## pristine am-Al2O3 surface, surface Al atom (bonded to 4 O, and to Cl of the adsorbate; 1.0 Å below the adsorbate-free surface's top heavy atom) beside intact adsorbed ZrCl4, θ = 0.90 nm⁻²
r²SCAN ΔSCF on r²SCAN+rVV10 geometries results
remark: its lab check passed, but had no case like this; one small patch, and a learned potential made the glass; at best metastable, as a reacted form is lower
core-level Al 2p3/2 binding-energy shift (relative to the substrate's own line): 0.53 eV
initial-state part of the Al 2p3/2 shift (relative to the substrate's own line): 0.62 eV
final-state (screening) part of the Al 2p3/2 shift (relative to the substrate's own line): -0.09 eV

## reaction AlH3(N(CH3)3)* → AlH2(N(CH3)3)* + H* on Al-terminated RuAl(100) precovered with 3.1 (Cp) per nm², slab area 1.61 × 10⁻¹⁴ cm² per cell
RPBE//rev-vdW-DF2 results
remark: the clean surface's cell may differ in width
energy of the transition state less that on the clean surface, both relative to the gas: 1.79 eV

## Co(CO)4* ⟶ Co(CO)3* + CO* on Al/Co-terminated CoAl(110) with an H areal density of 4.4 atoms per nm², slab area 0.91 × 10⁻¹⁴ cm² per cell
harmonic transition-state theory on optB88-vdW//rev-vdW-DF2 results
remark: the same calculation in rev-vdW-DF2 missed its lab check on clean surfaces' barriers; it may split as it lands; may be too fast, as any rise to the separated fragments isn't counted
log10 of the forward rate constant in s⁻¹ (200 °C): 12.3
log10 of the forward rate constant in s⁻¹ (300 °C): 12.4
log10 of the forward rate constant in s⁻¹ (400 °C): 12.4

## adsorbate-free Rh(111), band of the in-plane vibration of H bonded to three Rh (the lower in wavenumber of 2 such; one mode per cell) at the reacting site before the step Et* + H* → C2H6 (earlier: C2H6 dissociates at a bond to H), computational cell 1.0 nm² in area
rev-vdW-DF2 results
remark: such values missed their lab check in r2SCAN+rVV10
harmonic wavenumber: 710 cm-1

## anatase TiO2, N_O center, total spin moment of 0 μB in the +1 charge state and 1 μB in the 0 charge state, with a metastable structure in the +1 charge state
HSE06 results
remark: one charge is never the lowest (negative U); a lower electronic state was found; the host itself traps this carrier about as well
transition level above valence band (+1/0): 0.62 eV
transition level below conduction band (+1/0): 3.06 eV

## fourth transition state (TS4) of H3PO4 attack on the Hf-O bond of the HfO2 model cluster Hf(OH)3-OHf(OH)3 in water, 2 further explicit waters, etchant at 1 mol/L, a path on which the metal first binds the new group; at this point: Hf-O forms
ωB97M-V/SMD//B3LYP-D4 results
Hf-O Wiberg bond order (bond to the leaving group): 0.51
intrinsic atomic orbital charge on the central Hf: 1.80 e
intrinsic atomic orbital charge on the leaving O: -0.81 e
Hf-O Wiberg bond order (forming bond): 0.07

## ZrCl4 on the 2×1 reconstructed Si(100) surface terminated by one Br per dimer atom, not dissociated, surface concentration 0.85E14 cm-2
r²SCAN+rVV10 results
remark: not checked against measurements
adsorption energy (negative if bound): -0.37 eV

## (101) surface of α-cristobalite SiO2 with 4.9 Q³ silanols per nm², reaction O-Zr(NMe2)3* + H2 → O-ZrH(NMe2)2* + HNMe2 (co-reactant's ligand exchange; following O-H* + Zr(NMe2)4 → O-Zr(NMe2)3* + HNMe2; the grafted Zr is bonded to one O and one OH of the surface), simulation box cross-sectional area: 1.63 nm2
r²SCAN+rVV10 results
remark: this method missed its lab check on barriers; the starting surface has a lower form
activation barrier (from the adsorbed state): 0.84 eV
transition-state energy (relative to the separated reactants): 0.75 eV
reverse barrier (from the adsorbed products): 0.41 eV
overall barrier (largest rise from any state to a later one, desorption included): 1.36 eV